Simulation summary

With RPBE ΔSCF on r2SCAN+rVV10 geometries, we obtain for a C atom (bonded to H, 2 C and Ru, and to Ru of the surface) of intact adsorbed RuCp2 on Ru(0001), with a quarter layer of O in hcp hollows (2×2) (coverage 0.99 per nm²) (remark: not checked against measurements) a work-function-corrected C 1s BE shift (adsorbate-free surface Φ added) relative to C bonded to H, 2 C and Ru in gas-phase Ru(C5H5)2 of -0.44 eV.